DFT results

crystal	space group	system	method	remark	result
wurtzite AlN	P63mc	Zr on Al's site next to a vacancy of N, charge +1, spin 1/2, about Cs symmetry, nucleus: N with 4 Al at 1.90 to 1.96 Å and 1 Zr at 2.79 Å, 2.79 Å from the atom with the most spin	HSE	-	isotropic ¹⁴N hfcc 17.1 MHz; nitrogen-14 anisotropic hyperfine parameter (A∥ − a)/2 2.22 MHz; ¹⁴N quadrupole coupling constant e²qQ/h 0.68 MHz; quadrupole asymmetry parameter 0.16; atomic spin population (Voronoi partitioning) 0.051 electrons; net s-electron spin within the atom's projector augmented-wave sphere 0.006 electrons
Hf on Mo's site beside O on S's site in free-standing monolayer 2H-MoS2	-	-	HSE	such sites, shapes and spins missed their lab check	total magnetic moment (spin only) in charge state +1 1 μB; Hf–O bond length to the nearest neighbor (q = +1) 2.04 Å; Bader charge on Hf (q = +1) 2.13 e; O–Hf bond length to the nearest neighbor (q = +1) 2.04 Å; Bader charge on O (q = +1) -1.16 e; Hf–O bond length to the nearest neighbor (q = 0) 2.06 Å
amorphous SiO2 surface with OH at an areal density of 4.1 nm⁻²	-	intact adsorbed tBuNH2, at a coverage of 0.69/nm²	r²SCAN on r²SCAN+rVV10 geometries	one small patch, and a learned potential made the glass; the surface is metastable, as it has a lower form; at best metastable, as a reacted form is lower	adsorbate-induced vacuum level shift relative to the adsorbate-free surface -0.06 eV
reaction AlH(N(CH3)3)* → AlH* + N(CH3)3* on Al-terminated D023-ZrAl3(110)	-	-	harmonic transition-state theory on rev-vdW-DF2	this method missed its lab check on barriers	lg(k_fwd/s⁻¹) at 200 °C 6.9; lg(k_fwd/s⁻¹) at 300 °C 8.1; lg(k_fwd/s⁻¹) at 400 °C 8.9; log10 of the reverse reaction rate per site in s⁻¹ at unit coverages and 300 °C 6.9
diamond cubic Si	Fd-3m	Au on Si's site next to N on Si's site, net spin 2 μB at charge 0 and 1 μB at charge -1	HSE	the spin is unsure	acceptor ionization energy (0/−1) 0.74 eV; E_CBM - E(0/−1) 0.40 eV
hydrogen interstitial defect in amorphous In-Hf-Zn oxide of metal composition In:Hf:Zn = 3:1:2	-	145-atom model no. 6, EF = E_CBM, chemical potential from ½H2	DD-PBE0	a learned potential made the glass; the activation energy is too high, to judge by measurements on In-Ga-Zn oxides; corrected for the glass's own relaxation	formation energy of the most stable site plus percolation barrier for migration, charge +1 0.77 eV
4H-carborundum	-	Si(C)-Al(Si), on the quasi-cubic site of C and the quasi-cubic site of Si, net spin 1 μB at charge 0 and 0 μB at charge -1	DD-r²SCAN	the pair isn't bound at some charges; such barriers missed their lab check, and real ones can be far lower	classical thermal barrier for electron capture from the 1D configuration-coordinate model, starting charge state 0 1.16 eV; Marcus barrier height for electron trapping at the defect with charge 0 1.21 eV; ΔEb for h⁺ capture (Marcus), initial charge state -1 0.76 eV
InAlP2 (space group P-4m2) with 12.5% of the Al atoms replaced by Zn (1.4×10²¹ cm⁻³)	-	long-range-ordered alloy, regularly spaced neutral dopants, constrained to the pristine r2SCAN cell, no SO coupling	LAK on r²SCAN geometries	the same calculation in HSE06 missed its lab check	optical m* (undoped host, RBA, same hole density p) 0.733 mₑ; bare plasma energy for the same number of holes in the rigid bands of the undoped host 1.60 eV
pristine β-Si3N4(0001)	-	surface N atom (bonded to 2 Si, and to Al of the adsorbate; 0.2 Å below the adsorbate-free surface's top heavy atom; N-Si 1.65 to 1.72 Å, N-adsorbate Al 2.21 Å) beside the adsorbed product of the step AlMe2(OiPr) → AlMe(OiPr)* + Me*, at a coverage of 0.67/nm²	r²SCAN ΔSCF on r²SCAN+rVV10 geometries	its lab check passed, but had no case like this; the surface is metastable, as it has a lower form; the product may have lower forms	binding energy Eb of the nitrogen 1s level with respect to the vacuum level of the surface without adsorbates (calibrated to one measured line) 402.77 eV; XPS chemical shift of N 1s from the substrate component 0.13 eV; N 1s initial-state shift vs. the substrate line 0.37 eV; final-state relaxation term in BE(N 1s) − BE(substrate N 1s) -0.24 eV
amorphous Ga2O3	-	Ga atom (bonded to 4 O; 2.51 Å from the defect) at interstitial H (charge -1; as a hydroxyl; nearest metals Ga at 2.5 Å, Ga at 2.5 Å, Ga at 2.7 Å, Ga at 2.9 Å and Ga at 3.1 Å)	r²SCAN	not checked against measurements; a learned potential made the glass; metals trap two of the electrons; without the cell's charged background, about 0.2 eV higher per unit of positive charge; with the core hole its sign may differ	initial-state gallium 1s core-electron binding energy minus its mean value in the film without defects 0.56 eV; defect-induced initial-state shift in the Ga 1s binding energy of the same atom 0.38 eV
amorphous 2:1:2 indium-gallium-zinc oxide	-	O atom (bonded to 2 In and 2 Ga; 3.39 Å from the defect) at an O vacancy with one H 3.5 Å away (charge -1; as H on metal; the missing O was bonded to 2 In and 1 Zn; the metals nearest to the vacant site are In at 1.6 Å, Zn at 1.7 Å, Zn at 1.8 Å, In at 3.6 Å and Zn at 4.0 Å)	LAK on r²SCAN geometries	such values missed their lab check; a learned potential made the glass; metals trap two of the electrons, and in HSE06 such forms are almost never as stable as charge +1	¹⁷O QCC (C_Q) 1.55 MHz
(110)-oriented molybdenum with 4.8 × 10¹⁴ nitrogen atoms/cm² added to its bare surface	-	recoil ejection of MoN from the surface, outward normal recoil on the MoN moiety as a whole, bridging ligands shared with neighbours included, surface coordination 10 Mo-Mo/1 Mo-N/2 N-Mo, Mo 0.94 Å down from the highest atom, 0.84 nm² surface cell, 0 K, 10.92 eV, one trajectory	r²SCAN molecular dynamics	-	potential energy change at 143.53 fs 8.71 eV; potential energy change at 191.17 fs 8.85 eV
polar o-phase (Pca21) Hf0.5Zr0.5O2 (001) layer between two grounded Si-terminated CoSi2 (001) contacts	-	8 cation planes thick, ordered alloy, fluorite-type CoSi2 strained to fit the film, abrupt single-domain model, polarization counted from cubic fluorite, with 1/2 H added for each outermost cation at its top interface, polarized toward the top interface	r²SCAN+rVV10	not checked against measurements; the electrode is strained by up to 5.1%	out-of-plane internal field E_int in the film (positive if parallel to the polarization) -2.7 MV/cm
amorphous form of AlF3	-	ligand transfer F* + Hacac → acac* + HF, which hands acac to a top Al atom (originally bonded to 5 F), periodic surface cell, 1.39 nm² in area	transition-state theory on HSE06-D3(BJ)//r²SCAN+rVV10	r2SCAN+rVV10 missed its lab check on barriers; a higher saddle may lie on the way; a lower path may exist; one site of one small amorphous model; the barrier may be largely the molecule's release from another site; the products lie above the transition state	log10 of the unimolecular rate constant in s⁻¹ at 150 °C, adsorbed state to transition state -4.5; log10 of the unimolecular rate constant in s⁻¹ at 250 °C, adsorbed state to transition state -1.0; log10 of the unimolecular rate constant in s⁻¹ at 350 °C, adsorbed state to transition state 1.3
gas-phase ligand-exchange reaction Ga(C2H5)3 + GeH4 → GaH(C2H5)2 + GeH3CH2CH3	-	-	ωB97X-D3(BJ)	-	entropy of reaction at 298 K and 1 bar 31.9 J/(mol K); ZPE correction to ΔH_rxn 2.3 kJ/mol
Al3Cu2	P-3m1	free-standing 0.47 nm diameter [2-1-10] nanowire, 5 atoms/cell, cell formula Al3Cu2	PBEsol on rescaled r²SCAN geometries	this method missed its lab check on elements' work functions; run without spin, though it may be magnetic	workfunction ϕ 3.98 eV
W_1 on clean TiC(100)	-	-	RPBE	the same calculation in r2SCAN+rVV10 missed its lab check on metal adatoms	adsorption energy referenced to the isolated gas-phase atom (negative if bound) -4.525 eV
trisilylamine adsorbed on Ge(100)-(2×1), with one Cl on each dimer atom	-	coverage 0.78 per nm², reacted: split into Si3NH8Cl (with Cl from the surface, unbound) and H (on Ge), 1 Si-H bond opened	ωB97M-V//r²SCAN+rVV10	not checked against measurements; other products may be lower	reactive adsorption energy from the gas (negative if exothermic) -1.02 eV
wurtzite-structure GaN containing 16.7 at.% magnesium and 16.7 at.% hafnium relative to total cations	-	(0001) film, -2% biaxial strain, one Ga32Mg8Hf8N48 SQS, lowest-barrier unconstrained switching path found, 48 f.u.	HSE06 on r²SCAN+rVV10 geometries	not checked against measurements	energy barrier to polarisation reversal, ΔEb 78.1 meV per formula unit
amorphous Ga-Zn oxide (Ga:Zn = 2:1)	-	Zn atom (bonded to 4 O at 1.91 to 2.12 Å), defect-free, quenched sample 5	r²SCAN	such values missed their lab check; a learned potential made the glass; the sign means little, as η is near 1	C_Q(⁶⁷Zn) -15.5 MHz; η (EFG) 0.94
pristine (001) facet of C54-type TiSi2	-	N atom (bonded to 2 C and Ta, and to Ti of the surface; one of 2 alike) of intact adsorbed Ta(NtBu)(NEt2)3, at a coverage of 0.64/nm²	r²SCAN ΔSCF on r²SCAN+rVV10 geometries	its lab check passed, but had no case like this; the thin slab distorts; the surface is metastable, as it has a lower form; partly dissociated, with a bond stretched by over 18%; at best metastable, as a reacted form is lower; a bond of the surface opens	N 1s core-level binding energy (CLBE, Fermi-level reference, aligned to one measured peak) 398.15 eV
reaction Rh(EtCp)(cod)* → Rh(cyclo[CCH2CH2CHCHCH2CH2CH])(EtCp)* + H* on Rh(211) precovered with 7.9 NH per nm²	-	1.78 nm² cell, cod: 1,5-cyclooctadiene	harmonic transition-state theory on rev-vdW-DF2	this method missed its lab check on clean surfaces' barriers; any barrier to entering the layer is left out; may be too fast, as any rise to the separated fragments isn't counted	log10(reaction probability per collision from the gas) at 300 °C, site blocking by the layer ignored -2.0
amorphous 1:3:2 indium-gallium-zinc oxide	-	Ga atom (bonded to 4 O; 2.65 Å from the defect) at interstitial H (charge -1; as H on metal; nearest metals Zn at 1.6 Å, Ga at 1.9 Å, Ga at 2.7 Å, Zn at 2.7 Å and Zn at 3.6 Å)	r²SCAN	such values missed their lab check; a learned potential made the glass; usually not the lowest form at this charge	⁷¹Ga quadrupolar coupling constant C_Q 15.9 MHz; η (EFG) 0.86
bare GaN(10-10)	-	ordered monolayer of C6H6O (R-OH → RO* + H*, R = phenyl, H* on a surface anion), 3.04 molecules per nm², 1 per cell	BEEF-vdW on rev-vdW-DF2 geometries	this kind of calculation missed its lab check; such changes were mostly too negative	WF shift vs. uncoated substrate (flat-band vacuum-level step) -0.79 eV
reaction Si3H8* → SiH3SiHSiH3* + H* on Si-terminated NbSi2(10-12) precovered with 7.8 CH3O per nm²	-	slab area 1.53 × 10⁻¹⁴ cm² per cell	rev-vdW-DF2	this method missed its lab check on clean surfaces' barriers; the surface itself rearranges; the layer rearranges into a higher form than its reference, and a lower one may exist; the barrier may be too low, as DFT didn't follow the whole path	ETS − E(separately adsorbed products) 1.24 eV
near-interface oxygen vacancy in a-ZrO2/a-Al2O3	-	0.6 Å into the amorphous ZrO2 from interface 1, total charge +2, reaction: H in the O vacancy + H on a nearby anion → the vacancy + H2	HSE	one path at one site in one model; the vacancy has moved by the end; the products have a lower arrangement; not checked against measurements	activation energy of the reverse reaction 1.11 eV
cation-deficient rocksalt Zn0.67Mg0.33O with 12.5% Y and 6.25% compensating vacancies on the cation sublattice	-	fully relaxed, single Zn23Mg16Y6O48 SQS	r²SCAN+rVV10	not checked against measurements	lattice parameter a 4.326 Å
rhodium monosilicide	Pnma	vacancy-mediated Pt diffusion, Rh-substitutional, in a pair with V_Rh, axes chosen so that c > a > b	RPBE on r²SCAN geometries	not checked against measurements; activation energies built on it missed their lab check	Em along [010] 2.71 eV; upper-bound migration barrier for diffusion in the (001) plane 2.78 eV; upper-bound activation energy for migration in three dimensions 3.18 eV; highest saddle-point energy for solute jumps, relative to the most stable solute–vacancy pair 2.71 eV
amorphous In-Ga-Zn oxide (In:Ga:Zn = 1:1:2)	-	O atom (bonded to 2 In and 2 Zn; 3.61 Å from the defect) at interstitial H (charge -1; as a hydroxyl; nearest metals Zn at 2.4 Å, Zn at 2.4 Å, Zn at 2.5 Å, Zn at 2.8 Å and In at 2.9 Å)	LAK on r²SCAN geometries	such values missed their lab check; a learned potential made the glass; it may ionize in a larger cell; metals trap two of the electrons, and in HSE06 such forms are almost never as stable as charge +1; includes a lasting rearrangement of the glass	¹⁷O QCC (C_Q) -2.44 MHz
tungstenite (tungsten disulphide)	P6_3/mmc	point defect Ti(W), spin-polarized, total moment 1 μB at charge state -1 and 0 μB at charge state -2	DD-r²SCAN	an unsure charge correction	generalised configuration coordinate offset ΔQ between the -1 and -2 charge states 0.67 amu^½ Å; largest shift in atomic position between the relaxed -1 and -2 charge states 0.02 Å
HfZrO4	Pc	W on Hf's site next to a vacancy of O, polar orthorhombic phase, Hf and Zr in alternate (001) planes, charge +1, spin 1/2, on the O site with 2 Hf and 2 Zr at a mean 2.19 Å, about C1 symmetry, nucleus: Zr with 6 O at 2.03 to 2.34 Å, 3.35 Å from the atom with the most spin	PBEsol on HSE06 geometries	hardly checked against measurements for such a metal; the isotropic part lacks core polarization	axial hyperfine parameter b of ⁹¹Zr (defined by A∥ = a + 2b) 0.88 MHz
gaseous BBr3(NHMe2)	-	name: tribromo(dimethylamine)boron	ωB97M-V//ωB97X-D3(BJ)	-	proportion of B 2p character in the extra electron's orbital at the fragmented anion geometry 47 %; proportion of Br 4p character in the extra electron's orbital at the fragmented anion geometry 23 %; proportion of B 2s character in the extra electron's orbital at the fragmented anion geometry 15 %; fraction of the fragmented anion's excess-electron orbital lying outside the occupied free-atom shells 11 %; rms radius of the added electron's orbital after fragmentation of the anion 1.8 Å